With r2SCAN, we obtain for a neutral P vacancy (site 4 of 6) in Al12P9Sb2As [Cm] (24-atom cell, from the pure elements) an E_form of 4.61 eV.
Calculations on monoclinic Hf2ZrC3 [No. 12] with LAK (remark: doubtful: it includes the strain energy of another functional's geometry) yield an E_f of -1.04 eV/atom.
Calculations on the (11-20) surface of Al5P3As2 [R3m] (5.9 Å film) with PBE+D3(BJ) yield a computed bandgap energy of 0.37 eV.
Calculations on trigonal Sn2Pt2SbS7 [No. 156] (far pair) with r2SCAN+D3(BJ) yield a length of lattice vector a of 7.397 angstrom, a c-axis lattice parameter of 10.48 angstrom and a minimum Sb–Sb separation of 4.642 angstrom.
With PBE, we obtain for the (110) surface of Cs2SnBr2I4 [Imm2] (6.9 Å film) an electron affinity of 4.89 eV.
Calculations on InGaTe5 [I-4] with PBEsol yield a longitudinal sound velocity vl (polycrystalline) of 2.662 km/s, a polycrystalline transverse sound velocity of 1.664 km/s and a Debye temperature from elastic constants of 172.5 K.
With PBE+D3(BJ), we obtain for a two-dimensional crystal of monoclinic PdTaNbS6 [No. 8] (2 layers) an average nearest-neighbor distance of 2.402 angstrom, an out-of-plane distance between the outermost atoms of 9.394 angstrom and an average layer-to-layer distance of 5.733 angstrom.
Calculations on the (0 1 0) surface plane of orthorhombic Pb3GeSn2 [No. 44] (13.9 Å film) with PBEsol+D3(BJ) (remark: doubtful) yield an electronic density of states near the Fermi level (within about 0.2 eV) of 0.257 states/eV per atom.
Calculations on the (0 0 1) surface plane of tetragonal gold dioxide (AuO2) [No. 141] (7.1 Å film) with PBEsol yield an electronic density of states near the Fermi level (within about 0.2 eV) of 1.099 states/eV per atom.
With PBE, we obtain for a substitutional Ca impurity at the Lu site in rhombohedral LuScB2O6 [No. 148] (1 in 4) (remark: doubtful: the moment doesn't fit the electron count, so bands are partly filled on this k-mesh) a net μ_spin per cell of 0.792 Bohr magnetons and a maximum site-projected spin moment of 0.046 Bohr magnetons.
With LDA, we obtain for the (0001) surface plane of dhcp aluminium [No. 194] (4.7 Å film) a work function Φ of 4.34 eV. In the lab, Al (phase not stated) shows a work function of 4.28 eV (electrode, literature value used for barrier calculation).
Calculations on cubic Tl3Ag [No. 225] with PBE+D3(BJ) yield an E_f of 0.16 eV/atom.